[HSE12] Ga3TeSe2 (C2/m, No. 12): computed smallest direct gap = 2.271 eV
[GGA-PBEsol] HfTaO4 (P4/nmm), at 15 GPa: volume = 9.9 Å³/atom